Simulation summary

[r²SCAN+rVV10] Cs5USe5 [C2/m]: average Bader volume of Cs = 38.4 Å³, average Bader volume of U = 20.8 Å³, average Bader volume of Se = 41.4 Å³
[r²SCAN+U] V7Li5O12 [P1]: average Bader volume of Li = 2.8 Å³, average Bader volume of V = 8.1 Å³, average Bader volume of O = 12.0 Å³